Sc5Si2Sb (Fmmm)
functional: r²SCAN
density of states within about 0.4 eV of the Fermi energy: 1.098 states/eV per atom

MgNb2Rh3 (P4/mmm)
functional: PET-OMAD-S (machine-learned potential)
volume: 15.2 Å³ per atom

TaV2Ru(110) slab (F-43m), 6.5 Å thick layer
functional: HSE
work function φ: 4.72 eV

Ta2NbP, slab cut parallel to the (010) plane, film thickness ~14 Å, plane indexed on the ordered lattice
functional: DFT-LDA
density of states within about 0.2 eV of the Fermi energy: 0.694 states/eV per atom

Cu2ZnSiSSe3 (Cm), (010) surface, 3.8 Å film
functional: GGA-PBEsol
electron affinity: 3.68 eV

PdNi2Au3Sn6 (P-3m1), (10-10) surface, 10.7 Å film
functional: HSE
calculated electronic band gap: 0.00 eV

In4Se3S, sheet
functional: PBEsol+D3(BJ)
remark: doubtful
VBM depth below vacuum: 6.03 eV

Ba2VS4 (I4/mmm), Nb substituting for V, 1 in 5
functional: GGA-PBEsol
density of states within about 0.4 eV of the Fermi energy: 0.322 states/eV per atom
DOS spin polarization near EF: 62.02 %
net spin magnetization integrated over the cell: 4.034 μB
largest local magnetic moment (spin contribution): 0.848 μB